## SrNi2(PO4)2·2H2O [C2/m]
r²SCAN+U results
bandgap pressure coefficient αP: 27.9 meV/GPa
calculated dE_g/d ln V: -3.02 eV
calculated hydrostatic deformation potential of the lowest direct gap (dE/d ln V): -3.02 eV
logarithmic volume derivative of the magnetic moment: -0.01
hydrostatic bulk modulus: 108 GPa

## Cu2Zn3Al [Fddd]
DFT (r2SCAN) results
C44: 56.9 GPa
C55: 24.9 GPa
C66: 28.7 GPa

## SbH3SO4F6 [P-1]
r²SCAN+rVV10 results
bandgap pressure coefficient αP: -29.0 meV/GPa
calculated dE_g/d ln V: 0.44 eV
calculated hydrostatic deformation potential of the lowest direct gap (dE/d ln V): 0.00 eV
hydrostatic bulk modulus: 15.2 GPa

## BrCuTe2 [P21/c, monoclinic]
r²SCAN+rVV10 results
hole effective mass mh* at 3° to the [10−1] axis: 1.2 m_0
b-axis hole effective mass: 1.4 m_0
hole effective mass mh* at 21° to the [101] axis: 2.4 m_0

## intermetallic BaLa8Ir5 [C2/m, monoclinic]
DFT (r2SCAN) results
density of states at the Fermi level with spin-orbit coupling: 0.73 per eV per atom

## francium gadolinium molybdenum oxide FrGdMo2O8 [P2/c, monoclinic]
r²SCAN+U shifted to the HSE06 gap results
589 nm refractive index for polarization 9° off the c-axis: 1.99
nb(589 nm): 2.02
RI at 589 nm (almost normal to the bc plane): 2.02

## K3O6RbTe2 [P321, trigonal]
DFT (r2SCAN) results
O-site Vzz: 10.5 ×10²¹ V/m²
η of the EFG at O: 0.10
modulus of the oxygen nuclear quadrupole coupling e²Qq/h: 6.53 MHz
highest NQR transition frequency for O: 1.95 MHz

## potassium lanthanum bismuth telluride K2LaBiTe4 [P2/m, monoclinic]
hybrid DFT (HSE06) results
calculated smallest direct gap: 2.23 eV
calculated Eg^SOC: 1.40 eV
calculated smallest direct gap including spin–orbit coupling (SOC): 1.56 eV

## sodium gadolinium copper fluoride NaGdCu2F8 [I422, tetragonal]
r²SCAN + spin-orbit coupling results
spin-only saturation magnetization μ₀M_s: 0.39 T

## Co13Ni2 [P-1]
DFT (r2SCAN) results
bulk modulus B0: 205 GPa

## C12H14O4Zn [Cc, monoclinic]
r²SCAN+rVV10 results
effective mass of electrons: 4.80 m_0

## MnCo3 [P4/mmm]
DFT (r2SCAN) results
interband ε2 at 3 eV: 16
interband ε2 at 5 eV: 6.1